DFT results

compound  space group  method  result
Sc2Hf5Zr4  #12  r2SCAN meta-GGA  density of states at the Fermi energy 1.48 per eV per atom
Sr2Ru2As2N  C2/m  r2SCAN meta-GGA  mean imaginary dielectric constant ε₂ due to interband transitions at wavelengths of 800 to 2500 nm 21
KAgUTe3  #63  HSE06 hybrid DFT  calculated smallest direct gap 1.67 eV
RuPd3As2  #72  r2SCAN meta-GGA  real part of the dielectric function at 633 nm 1.0; optical dielectric constant (imaginary part, 633 nm) 23
Ca2LaIr9  #166  r2SCAN meta-GGA  mean Bader charge on calcium atoms 1.39 e; mean Bader charge on lanthanum atoms 1.66 e; mean Bader charge on iridium atoms -0.49 e
V4AlC2P  #187  r2SCAN meta-GGA  average atomic basin volume of vanadium from Bader analysis 9.3 Å³; average atomic basin volume of aluminum from Bader analysis 17.3 Å³; average atomic basin volume of carbon from Bader analysis 10.8 Å³; average atomic basin volume of phosphorus from Bader analysis 15.8 Å³
Sr2Fe2O5  #55  r2SCAN+U  EFG tensor eigenvalue Vzz for Sr -3.14 ×10²¹ V/m²; EFG asymmetry parameter η at the Sr site 0.35; Sr quadrupolar coupling constant CQ (absolute value) 23.1 MHz; highest ν_NQR(Sr) 3.82 MHz; EFG tensor eigenvalue Vzz for Fe 4.55 ×10²¹ V/m²; EFG asymmetry parameter η at the Fe site 0.68
Tl2CdBr2F2  #139  r2SCAN+rVV10 shifted to the HSE06 gap  static index of refraction (electronic only) 2.07; optical dielectric constant 4.28; refractive index at a wavelength of 589 nm 2.14; optical birefringence (λ → ∞) 0.010; double refraction for 589 nm light 0.016; Abbe's number 20